a mean-field microkinetic model on RPBE//rev-vdW-DF2 (worse than guessing on published processes) gives thermal-mode ALD Ir on Ir(111) (precursor: IrH(CO)₄, co-reactant: (CH₃)₃CNH₂) (doses: 10 Pa for 2 s then 100 Pa for 10 s, with 5 s purges) (remark: this model missed its lab check; the model has no sink for the precursor's carbon, so any that stays limits growth; unlimited, CVD-like growth from an endless supply of gas, with solid C favoured) a net growth per cycle of iridium at a deposition temperature of 200 °C of 2100 atoms/nm², a net growth per cycle of iridium at a deposition temperature of 300 °C of 120000 atoms/nm² and a net growth per cycle of iridium at a deposition temperature of 400 °C of 120000 atoms/nm².